Within HSE06-D3(BJ)//r2SCAN+rVV10 with a ωB97M-V cluster correction, the etch step (*O)2SiF2 + H2S(g) → (*O)SiF2(SH) + *OH (H2S breaking the Si-O back bond) on (0001) face of alpha-quartz SiO₂ bearing 9.7 geminal silanols per square nanometer (in-plane cell area of 1.44 nm²) (remark: r2SCAN+rVV10 missed its lab check on barriers; a higher saddle may lie on the way) is found to have an activation energy E_a with respect to the adsorbed reactant state of 2.25 eV, a TS energy relative to isolated reactants of 1.75 eV and an E_a,rev of 1.32 eV. Within HSE06-D3(BJ)//r2SCAN+rVV10 with a CCSD(T) cluster correction, the etch step (*Si)GeH2F + H2O(g) → *SiH + GeH2F(OH)(g) (H2O breaking the last Ge-Si back bond) on Si(111):H (1 H per top Si) (in-plane cell area of 1.15 nm²) (remark: r2SCAN+rVV10 missed its lab check on barriers) is found to have an activation energy E_a with respect to the adsorbed reactant state of 1.93 eV, a TS energy relative to isolated reactants of 1.68 eV and a backward activation energy E_a,b (adsorbed products as reference) of 1.73 eV.